Calculated properties

crystal  case  functional  remark  log10 of the fraction of impinging molecules that react at 250 °C
bare cubic TaN(100), distorted  reaction MoO2(acac)2 → C10H13MoO6* + H* (by C-H scission, on the surface's metal atoms; MoO2(acac)2 = bis(acetylacetonato)dioxomolybdenum), 1.54 nm² cell, gas at 10 Pa  transition-state theory on optB88-vdW//r²SCAN+rVV10  r2SCAN+rVV10 missed its lab check on sticking probabilities; a structure isn't fully relaxed; crowded by its periodic images; its electronic state is in doubt; other bonds change too; the ideal slab's distortion is peculiar to this cell  0.0
Cu(100) (clean surface)  reaction Ru(EtCp)2 → C14H17Ru* + H* (by C-H scission; Ru(EtCp)2 = bis(ethylcyclopentadienyl)ruthenium) at a full inhibitor layer of butanethiol (bound by BuSH → C4H9S* + ½ H2; 5.9 per nm²), 1.01 nm² surface unit cell, gas-phase pressure of 10 Pa  transition-state theory on rev-vdW-DF2//r²SCAN+rVV10  not checked against measurements; a surface atom is drawn up, over an unknown barrier; from a constrained structure, not a true saddle; its electronic state is in doubt; with estimated vibrations  -40.2